Calculated properties

Compound	Space group	Case	Theory	Remark	Result
FeIr4	R-3m	-	DFT-PBEsol	-	transverse speed of sound in a polycrystal 3.197 km/s; elastic Debye temperature 442.8 K
ordered Cd0.25Mg0.75O	Cmmm, #65	-	BEEF-vdW	-	formation energy -2.3 eV/atom
Al5NAs4	Imm2, #44	-	DFT-r2SCAN	-	density 3.771 g/cm³; mean distance to the nearest neighbour 2.238 Å; lattice constant a 3.827 Å; lattice constant b 19.39 Å; lattice constant c 5.325 Å; mean distance from Al to its nearest neighbour 2.159 Å
BiSb3Se6	Pm, #6	-	r2SCAN+D3(BJ)	-	formation energy -0.3 eV/atom
RbAlPH	P6_3mc, #186	-1.5% biaxial strain in the (0001) plane	DFT-HSE06	-	lowest optical phonon at the zone centre (negative if imaginary) 61.87 cm⁻¹
TaRhCo	P6_3/mmc, #194	+3% biaxial strain in the (0001) plane, other dimensions held	DFT-HSE06	-	density of states within about 0.2 eV of the Fermi level 0.736 states/eV per atom; energy relative to the unstrained cell 48.71 meV/atom; mean in-plane stress, positive in tension 17.82 GPa
ordered HgS0.25Te0.75	P3m1, #156	-	vdW-DF2	-	formation energy 0.0 eV/atom
V2CoC	R3m	-	DFT-r2SCAN	-	formation energy -0.3 eV/atom
Al3Ge	Pm-3m, #221	-	PET-OMAD-S (machine-learned potential)	-	shear modulus (Hill average) 19.87 GPa; Young's modulus (Hill average) 54.62 GPa; elastic constant C11 90.84 GPa; elastic constant C12 63.34 GPa; elastic constant C44 25.43 GPa; Poisson's ratio (Hill average) 0.374
ZnHgTi2O6	R3	+2.4% uniaxial strain along [0001], other dimensions held	DFT-r2SCAN	without LO-TO splitting	highest zone-center phonon 684 cm-1
YPdHgGe2	I-4m2	-	PBEsol+SOC	-	calculated band gap 0.0 eV
HfRhPdSn	F-43m, #216	-	HISS	-	density of states within about 0.2 eV of the Fermi level 0.418 states/eV per atom; mean Fermi velocity 5.553 10⁵ m/s
Mg3Zn3Y4Mn2	I4/mmm, #139	-	DFT-HSE06	-	calculated band gap 0.0 eV
PtSn3S7Se	R3m	-	PET-OMat-S (machine-learned potential)	-	volume 24 Å³/atom
Ta4NbMoC3	P3m1	-	MACE-MPA-0 (machine-learned potential)	without LO-TO splitting	highest zone-center phonon 586 cm-1
BaGa3In	I4mm, #107	on the lattice of BaGa3Al	DFT-HSE06	-	calculated band gap 0.0 eV
Ba7SrSi16	Pm	-	DFT-PBEsol	-	volume 27 Å³/atom
TiPt3	I4/mmm, #139	on the lattice of TiAl3	rMS-RPBEl	-	density of states within about 0.2 eV of the Fermi level 0.642 states/eV per atom; mean Fermi velocity 3.460 10⁵ m/s
CrAu3	Pm-3m	-	DFT-HSE06	-	magnetic moment 1.2 μB/atom
SrMg2N2	P-3m1	+1% biaxial strain in the (0001) plane	vdW-DF	-	calculated smallest direct gap 1.574 eV
MgCdZnSe3	Cm, #8	-	DFT-HSE06	-	electron effective mass 0.15 m_e
CsRbPb2I6	Pmn2_1, #31	-	DSH	-	calculated smallest direct gap 3.810 eV
PtCuPS2	Cmc2_1, #36	-	DFT-r2SCAN	-	volume 17 Å³/atom
TaPdGe	P-6m2	-	SCAN+rVV10	-	volume 15 Å³/atom
GaBP2	R3m, #160	-	rev-vdW-DF2	-	volume 16 Å³/atom
Cs4AuBr3	Cmmm, #65	-	PET-OMAD-S (machine-learned potential)	without LO-TO splitting	highest zone-center phonon 79 cm-1
YSc3Al4Si4	Cm, #8	-	r2SCAN-L	-	formation energy -0.6 eV/atom
La2CuSi3	P-6m2, #187	-	DFT-r2SCAN	-	density of states within about 0.2 eV of the Fermi level 0.496 states/eV per atom; Drude plasma energy (mean over directions) 3.860 eV; Drude plasma energy (in the basal plane) 4.619 eV; Drude plasma energy (along c) 1.421 eV; resistivity times mean free path, ρλ (mean over directions) 18.55 10⁻¹⁶ Ω m²; resistivity times mean free path, ρλ (in the basal plane) 13.11 10⁻¹⁶ Ω m²
BiGaO3	Cm, #8	-1% biaxial strain in the (001) plane	DFT-HSE06	-	volume 13 Å³/atom
BaNbP2O8	C2/m, #12	+0.75% uniaxial strain along [100]	MACE-MPA-0 (machine-learned potential)	-	volume 15 Å³/atom
Sn5MgS4Te2	P3m1, #156	on the lattice of Cd5MgS4Te2	DFT-PBEsol	-	density of states within about 0.4 eV of the Fermi level 0.350 states/eV per atom
BaMg2P2O8	P-3, #147	-	MACE-MPA-0 (machine-learned potential)	-	volume 16 Å³/atom